We ran DFT (r2SCAN) on decohesion at a (10-10) layer of interstitial helium atoms in AlN (P63mc, hexagonal) (wurtzite structure, 1.62 He per nm² or 1 per 4 primitive cells of the plane, neutral cell, cut between atomic planes 1.79 Å apart, with Al and N outermost on both sides, with He on the relaxed surface after cleaving) (remark: the height means little; the guest has left the surface) and found that its He height above the topmost host atom is 4.38 Å.